Computed values

ScNiNO (Pmmm), neutral O self-interstitial, supercell size: 32 atoms by r²SCAN+rVV10 => net spin moment of the cell 0.000 μB, largest spin moment on one atom 1.524 μB
8H-ZnS (P63mc), I substituting for S (site 4 of 4), 12.5% I by HSE06 hybrid DFT (remark: doubtful) => net spin moment of the cell 0.250 μB, largest spin moment on one atom 0.053 μB
chalcopyrite CuGaS2, Rh at the Cu position, 1/8 substitution by DFT (PBEsol) (remark: doubtful: the moment doesn't fit the electron count, so bands are partly filled on this k-mesh) => net spin moment of the cell 1.185 μB, largest spin moment on one atom 0.536 μB
ScTaFe4 (F-43m), Hf substituting for Ta, 1 in 4 by HSE06 hybrid DFT (remark: doubtful) => net spin moment of the cell 31.34 μB